DFT results

| Compound | Space group | Case | Theory | Density of states N(E) averaged over approximately E_F ± 0.4 eV [states/eV per atom] |
|---|---|---|---|---|
| Ti5Se4 | I4/m | Na substituting for Ti (7-fold site), 20% Na | v2-sregTM | 0.804 |
| Mg3Rh3Ge | R-3m | Zn_Mg defect, 1 of 12 replaced | DFT (PBEsol) | 0.226 |
| rhombohedral trinickel carbide | - | Be_Ni defect, 1 of 24 replaced | DFT (PBEsol) | 0.581 |
| InB4N4P | R3m | As substituting for P, 14.3% As | MGGAC | 0.123 |
| Ge2Si2C | Cm | - | AM05 | 0.062 |
| La6TaO12 | R-3 | neutral H interstitial, 38-atom cell | DFT (r2SCAN) | 0.715 |
| Mo3Co3Al2 | R32 | - | DFT (PBEsol) | 0.883 |
| CaNb3O8 | Cm | Nb_i^{0} defect, simulation box of 36 atoms | DFT (r2SCAN) | 0.356 |